monoclinic LaAc₃Cr₄O₁₂ (Pm) was studied in r²SCAN+U, where its Cr–O nearest-neighbor distance equals 1.96 Å, its La–O nearest-neighbor distance equals 2.47 Å and its Ac–O nearest-neighbor distance equals 2.56 Å.
Within r2SCAN, trigonal ordered ZrAs₀.₇₅P₀.₂₅ (P3̄m1) is found to have a Zr–P nearest-neighbor distance of 2.60 Å and a Zr–As nearest-neighbor distance of 2.67 Å.
Within r2SCAN, tetragonal Ti₃Pt₄Bi₂Sb₂ (I4̄2m) is found to have a Pt–Sb nearest-neighbor distance of 2.63 Å, a Ti–Pt nearest-neighbor distance of 2.64 Å and a Pt–Bi nearest-neighbor distance of 2.79 Å.
monoclinic Ce₅Ge₃C (Pm) was studied in r2SCAN, where its Ce–C nearest-neighbor distance equals 2.48 Å, its nearest-neighbour Ce–Ce distance equals 2.85 Å and its Ce–Ge nearest-neighbor distance equals 3.00 Å.
orthorhombic BaSrSn₂Sb (Imm2) was studied in r²SCAN+rVV10, where its Sn–Sb nearest-neighbor distance equals 2.81 Å, its nearest-neighbour Sn–Sn distance equals 2.87 Å, its Sr–Sb nearest-neighbor distance equals 3.34 Å and its Ba–Sb nearest-neighbor distance equals 3.64 Å.
Within r2SCAN, orthorhombic SrPd₂Ge (Pnma) is found to have a Pd–Ge nearest-neighbor distance of 2.57 Å and a Sr–Pd nearest-neighbor distance of 3.02 Å.
Within r2SCAN, MgCoZn11 (C2/m) is found to have a Co–Zn nearest-neighbor distance of 2.49 Å, a nearest-neighbour Zn–Zn distance of 2.50 Å and a Mg–Zn nearest-neighbor distance of 3.00 Å.
Within r2SCAN, monoclinic LiAc₂SbS₆ (P2₁/c) is found to have a Sb–S nearest-neighbor distance of 2.48 Å, a Li–S nearest-neighbor distance of 2.52 Å and an Ac–S nearest-neighbor distance of 3.00 Å.
triclinic C₁₄H₁₄N₂O₅ (P1̄) was studied in r²SCAN+rVV10, where its H–O nearest-neighbor distance equals 1.01 Å, its H–N nearest-neighbor distance equals 1.02 Å, its C–H nearest-neighbor distance equals 1.08 Å, its C–O nearest-neighbor distance equals 1.24 Å, its C–N nearest-neighbor distance equals 1.33 Å and its nearest-neighbour C–C distance equals 1.38 Å.
Within r²SCAN+rVV10, Cs2Sm2USe6 (C2/m) is found to have a U–Se nearest-neighbor distance of 2.85 Å, a Sm–Se nearest-neighbor distance of 2.93 Å and a Cs–Se nearest-neighbor distance of 3.60 Å.
Zr2Pd3Al (P63/mmc) was studied in r2SCAN, where its Pd–Al nearest-neighbor distance equals 2.57 Å and its Zr–Pd nearest-neighbor distance equals 2.94 Å.
K2CeCu2Se4 (C2/m) was studied in r²SCAN+rVV10, where its Cu–Se nearest-neighbor distance equals 2.44 Å, its Ce–Se nearest-neighbor distance equals 2.85 Å and its K–Se nearest-neighbor distance equals 3.27 Å.